| Crystal | Symmetry | Method | Hyperbolic bandwidth [eV] | Average interband ε₂ between 800 and 2500 nm |
|---|---|---|---|---|
| La4Mg3Ni2 | P2/m | DFT (r2SCAN) | 0.00 | 40 |
| Zr3Mn | P4/mmm | DFT (r2SCAN) | 0.00 | 50 |
| Dy (dysprosium) | R-3m | DFT (r2SCAN) | 0.05 | 32 |
| UPd2Si2 | I4/mmm | DFT (r2SCAN) | 0.00 | 36 |
| TiMoAl2 | P4/mmm | DFT (r2SCAN) | 0.00 | 37 |
| Zr3AgZn2 | P4/mmm | DFT (r2SCAN) | 0.00 | 35 |
| SrRh2Zn3 | Cmcm | DFT (r2SCAN) | 0.00 | 35 |
| La2Pd5Ga5 | Pmmm | DFT (r2SCAN) | 0.00 | 39 |